Computed values

Within r2SCAN+rVV10, a vacant O site near the amorphous HfO₂/monolayer WSe₂ interface (5.0 Å from interface 2 in a-HfO₂, coordinated by 3 Hf) (remark: one site in one model; shallow levels aren't counted; the defect moves or rebonds away from this site; a lower structure may be missing) is found to have a stable charge across the gap of monolayer WSe2 of 2 e.